o-phase Hf0.5Zr0.5O2(100) on an amorphous SiO2 layer, Zr atom (bonded to 6 O at 2.04 to 2.30 Å and 1 Si at 2.76 Å; 2.1 Å from the defect's centre; 1.3 Å into the orthorhombic Hf0.5Zr0.5O2 from the interface) at an O vacancy (charge -2; 0.4 Å into the orthorhombic Hf0.5Zr0.5O2 from the interface) in a stack by HSE06 ΔSCF (remark: atoms' shifts narrowly missed their lab check; one small model of the interface; the alloy is an ordered stand-in) -> ΔE_B(Zr 3d) relative to the same atom in the defect-free system -2.11 eV